crystal & functional & remark & adatom adsorption energy E$_{ads}$ (gas-phase atom as zero, negative if bound) [eV] \\
\hline
a single Pd adatom on bare GaAs(110) & PBEsol & the same calculation in r2SCAN+rVV10 missed its lab check on metal adatoms; it lies within the top layers, so is no ordinary adatom & -4.160 \\